Calculated properties

According to PBEsol, Ta2VTiSi4 (space group Pmm2) has an electronic density of states near the Fermi level (within about 0.2 eV) of 0.432 states/eV per atom.